## PdPt3Ge8 in Pm-3m, on the lattice of PdPt3Sn8
PBEsol+SOC results
remark: doubtful
density of states within about 0.4 eV of the Fermi level: 0.512 states/eV per atom

## C6H3I2NSe3 in P-1
rVV10 results
computed smallest direct gap: 0.293 eV

## Ir2NbGe2 in I4/mmm
HSE06 hybrid DFT results
volume: 16.0 Å³ per atom

## C12H6N2O2S in P2_1/c
rVV10 results
remark: doubtful: the result may have an error that comes from the set-up or the analysis
hole mass (harmonic mean over directions): 3.196 m_e